DFT results

## L12 TiIr3 [Pm-3m], (311) surface, 6.9 Å film
vdW-DF-C09 results
remark: doubtful: it includes the strain energy of another functional's geometry
surface energy per unit area: 3.84 J m⁻²

## trigonal SrMn<sub>2</sub>F<sub>6</sub> [P-31m, trigonal], (10-11) facet, 3.5 Å thick layer
HSE results
surface energy per unit area: 0.42 J m⁻²

## trigonal Ta<sub>2</sub>CN [P3m1, trigonal], (11-20) facet, 9.7 Å thick layer
PET-MAD-S 1.6 (machine-learned potential) results
surface energy per unit area: 1.81 J m⁻²

## monoclinic In<sub>2</sub>GaP<sub>2</sub>As [Cm, monoclinic], (010) facet, 10.2 Å thick layer
DFT-LDA results
remark: doubtful: it includes the strain energy of another functional's geometry
surface energy per unit area: 0.78 J m⁻²

## tetragonal In<sub>4</sub>AlAs<sub>5</sub> [I-4, tetragonal], (100) facet, 14.2 Å thick layer
MACE-MPA-0+D3(BJ) (machine-learned potential) results
surface energy per unit area: 0.90 J m⁻²

## ZrCuGeAs [P4/nmm], (100) surface, 7.4 Å film
PET-OMat-S (machine-learned potential) results
surface energy per unit area: 1.35 J m⁻²

## LaCuO3 [Ama2], (010) surface, 19.0 Å film
r2SCAN+rVV10 results
surface energy per unit area: 1.22 J m⁻²

## rhombohedral Sc<sub>4</sub>Au<sub>3</sub>Ge [R-3m, rhombohedral], (10-10) facet, 6.8 Å thick layer
r²SCAN results
surface energy per unit area: 1.25 J m⁻²

## rhombohedral Li<sub>3</sub>CuCl<sub>4</sub> [R3m, rhombohedral], (11-20) facet, 7.6 Å thick layer
HSE results
surface energy per unit area: 0.18 J m⁻²

## tetragonal Mg<sub>6</sub>AgAl [I4/mmm, tetragonal], (100) facet, 6.7 Å thick layer
r²SCAN results
surface energy per unit area: 0.82 J m⁻²

## cubic BaCuAs [P2<sub>1</sub>3, cubic], (001) facet, 16.5 Å thick layer
HSE results
surface energy per unit area: 0.60 J m⁻²

## monoclinic Mg<sub>2</sub>C<sub>3</sub> [C2/m, monoclinic], (010) facet, 7.0 Å thick layer
HSE03 results
remark: doubtful: it includes the strain energy of another functional's geometry
surface energy per unit area: 0.72 J m⁻²

## tetragonal Hf<sub>5</sub>RuRh<sub>4</sub> [P4/mmm, tetragonal], (110) facet, 7.0 Å thick layer
r²SCAN results
surface energy per unit area: 1.76 J m⁻²

## tetragonal CaLa<sub>2</sub>ThN<sub>4</sub> [I4/mmm, tetragonal], (100) facet, 10.2 Å thick layer
PET-OMat-S (machine-learned potential) results
surface energy per unit area: 0.62 J m⁻²

## trigonal ZrTiAs<sub>2</sub> [P-3m1, trigonal], (11-20) facet, 3.7 Å thick layer
SevenNet-l3i5 (machine-learned potential) results
surface energy per unit area: 1.01 J m⁻²

## monoclinic Y<sub>4</sub>RhNi [C2/c, monoclinic], (001) facet, 10.1 Å thick layer
HSE results
remark: doubtful: it includes the strain energy of another functional's geometry
surface energy per unit area: 1.02 J m⁻²